With revTPSS, we obtain for Cu2C3S3 in P-1 (remark: doubtful: the average over energy may be far from the value at the Fermi level itself, and can even change the other way) an electronic density of states near the Fermi level (within about 0.4 eV) of 0.215 states/eV per atom. With AM05, we obtain for FeNi2GeO6 in R3 an electronic density of states near the Fermi level (within about 0.4 eV) of 0.516 states/eV per atom, a spin polarization near the Fermi level of -12.90 % and a largest atomic spin magnetic moment of 3.828 Bohr magnetons. With BEEF-vdW, we obtain for BaSrIr2O6 in P3m1 an electronic density of states near the Fermi level (within about 0.4 eV) of 0.488 states/eV per atom. With DFT-LDA, we obtain for Mn_{Hf} in AlB2-type HfB2 in P6/mmm (substitution level 1/8) an electronic density of states near the Fermi level (within about 0.4 eV) of 0.164 states/eV per atom, a total spin magnetic moment of the cell of 3.065 Bohr magnetons and a largest atomic spin magnetic moment of 2.756 Bohr magnetons. With r2SCAN meta-GGA, we obtain for MgLa2Ge2 in P4/mbm an electronic density of states near the Fermi level (within about 0.4 eV) of 0.322 states/eV per atom. Calculations on a neutral La vacancy (12-fold site) in La2Zn2Al3 in P21/m (28-atom cell) with DFT (PBEsol) yield an electronic density of states near the Fermi level (within about 0.4 eV) of 0.681 states/eV per atom. With BEEF-vdW, we obtain for Hg substituting for Al (next to 8 Al and 4 Ti) in Ti2AgAl5 in P4/mmm (1 in 20) an electronic density of states near the Fermi level (within about 0.4 eV) of 0.426 states/eV per atom. Calculations on Ta_{Zr} in Zr2N2Te in P-3m1 (substitution level 1/12) with r2SCAN+SOC yield an electronic density of states near the Fermi level (within about 0.4 eV) of 0.130 states/eV per atom. Calculations on ordered Hf0.5Ti0.5NbGe in Fmm2 with r2SCAN meta-GGA yield an electronic density of states near the Fermi level (within about 0.4 eV) of 0.522 states/eV per atom. Calculations on Fe_{Nb} in ordered Ta0.5Nb0.5MoS4 in Pmm2 (substitution level 1/4) with vdW-DF-cx yield an electronic density of states near the Fermi level (within about 0.4 eV) of 0.251 states/eV per atom. Calculations on a neutral Hf vacancy (16-fold site) in Hf2RuSi2 in C2/m (30-atom cell) with DFT-LDA yield an electronic density of states near the Fermi level (within about 0.4 eV) of 0.538 states/eV per atom. Calculations on Lu substituting for Sc (next to 5 As and 1 Te) in Sc4As3Te in Cmmm (1 in 16) with DFT (PBEsol) yield an electronic density of states near the Fermi level (within about 0.4 eV) of 0.293 states/eV per atom. Calculations on N_{C} in Mn3GeC in I4/mcm (substitution level 1/8) with HSE06 hybrid DFT (remark: doubtful: the result may owe much to the strain of another method's geometry) yield an electronic density of states near the Fermi level (within about 0.4 eV) of 0.300 states/eV per atom, a spin polarization near the Fermi level of -4.59 %, a total spin magnetic moment of the cell of 63.1 Bohr magnetons and a largest atomic spin magnetic moment of 3.224 Bohr magnetons. Calculations on Ti2NbIn in P4/mmm with r2SCAN meta-GGA yield an electronic density of states near the Fermi level (within about 0.4 eV) of 1.014 states/eV per atom. Calculations on RuCu6Ni2 in Immm with DFT (PBEsol) yield an electronic density of states near the Fermi level (within about 0.4 eV) of 0.986 states/eV per atom, a spin polarization near the Fermi level of -18.58 %, a G_VRH of 64.97 GPa, a Young's modulus (Voigt–Reuss–Hill average) of 175.1 GPa, a maximum zone-centre phonon frequency ω_max of the modelled cell of 248.3 1/cm and a largest atomic spin magnetic moment of 0.712 Bohr magnetons. With HSE06 hybrid DFT, we obtain for Bi_{Au}⁰ in CaAuBi2 in P4/nmm (supercell size: 32 atoms) an electronic density of states near the Fermi level (within about 0.4 eV) of 0.452 states/eV per atom.